Calculated properties

- SnTeSe4 (C2/m, #12): r2SCAN+rVV10 specific heat capacity at constant volume cV (T = 298 K) 0.257 J/(g K)
- Sb2OSe2 (C2/m, #12): r2SCAN+rVV10 specific heat capacity at constant volume cV (T = 298 K) 0.273 J/(g K)
- beta-potassium borohydride: r2SCAN meta-GGA specific heat capacity at constant volume cV (T = 298 K) 1.33 J/(g K)
- PdGeS (Pca2_1, #29): r2SCAN meta-GGA specific heat capacity at constant volume cV (T = 298 K) 0.321 J/(g K)
- AlCrW2O8 (P2/c, #13): r2SCAN+U specific heat capacity at constant volume cV (T = 298 K) 0.369 J/(g K)
- CuBSe2 (Pna2_1, #33): r2SCAN meta-GGA specific heat capacity at constant volume cV (T = 298 K) 0.366 J/(g K)
- AgIn3P2Se2 (P-4m2, #115): r2SCAN+rVV10 specific heat capacity at constant volume cV (T = 298 K) 0.277 J/(g K)
- NaH6TeO6F (R3): r2SCAN+rVV10 specific heat capacity at constant volume cV (T = 298 K) 0.728 J/(g K)
- Ba4PbCl10 (R-3m, #166): r2SCAN+rVV10 specific heat capacity at constant volume cV (T = 298 K) 0.326 J/(g K)
- SrZnPF (P4/nmm, #129): r2SCAN meta-GGA specific heat capacity at constant volume cV (T = 298 K) 0.452 J/(g K)
- sodium manganese pyrophosphate (Na2MnP2O7) (P-1, #2): r2SCAN+U specific heat capacity at constant volume cV (T = 298 K) 0.761 J/(g K)
- Cu3VTe3S (R3m, #160): r2SCAN meta-GGA specific heat capacity at constant volume cV (T = 298 K) 0.284 J/(g K)
- HgZnS2 (Pmc2_1, #26): r2SCAN meta-GGA specific heat capacity at constant volume cV (T = 298 K) 0.279 J/(g K)
- KBiP2S6 (P2_1, #4): r2SCAN meta-GGA specific heat capacity at constant volume cV (T = 298 K) 0.431 J/(g K)
- RbGaH2 (Pnma): r2SCAN meta-GGA specific heat capacity at constant volume cV (T = 298 K) 0.420 J/(g K)
- Ag4Ni3Sb2O10 (C2/m, #12): r2SCAN+U specific heat capacity at constant volume cV (T = 298 K) 0.368 J/(g K)
- C8H8N2Na2O14U (P-1, #2): r2SCAN+U specific heat capacity at constant volume cV (T = 298 K) 0.749 J/(g K)
- CuIrSiS4 (Imma, #74): r2SCAN meta-GGA specific heat capacity at constant volume cV (T = 298 K) 0.361 J/(g K)
- C3H10Mn2N2Se2 (Cmc2_1, #36): r2SCAN+rVV10 specific heat capacity at constant volume cV (T = 298 K) 0.599 J/(g K)
- In3GaP4 (P-43m): r2SCAN meta-GGA specific heat capacity at constant volume cV (T = 298 K) 0.332 J/(g K)
- CdPtF6 (R-3): r2SCAN meta-GGA specific heat capacity at constant volume cV (T = 298 K) 0.392 J/(g K)
- BaAg2SnSe4 (I222): r2SCAN+rVV10 specific heat capacity at constant volume cV (T = 298 K) 0.245 J/(g K)
- K6MgBr8 (Fm-3m): r2SCAN+rVV10 specific heat capacity at constant volume cV (T = 298 K) 0.406 J/(g K)
- lithium gallium nitride (Li3GaN2) (Ia-3, #206): r2SCAN meta-GGA specific heat capacity at constant volume cV (T = 298 K) 0.890 J/(g K)